DFT results

G0W0 from r2SCAN, before the exciton run on Lu2Hf4O11 (space group Cm) finished: computed QP gap Eg (G₀W₀, no e–h interaction) = 6.58 eV
G0W0 from r2SCAN, before the exciton run on BeSiO3 (space group Pbcm) finished: computed QP gap Eg (G₀W₀, no e–h interaction) = 9.33 eV
G0W0 from r2SCAN, before the exciton run on LiO2Rb5S (space group P4/mmm, tetragonal) finished: computed QP gap Eg (G₀W₀, no e–h interaction) = 2.66 eV
G0W0 from r2SCAN, before the exciton run on LaNb3O6 (space group Cm, monoclinic) finished: computed QP gap Eg (G₀W₀, no e–h interaction) = 2.05 eV
G0W0 from r2SCAN, before the exciton run on K2O2 (space group Immm, orthorhombic) finished: computed QP gap Eg (G₀W₀, no e–h interaction) = 5.24 eV
G0W0 from r2SCAN, before the exciton run on GeSi2O6 (space group I-42d) finished: computed QP gap Eg (G₀W₀, no e–h interaction) = 9.02 eV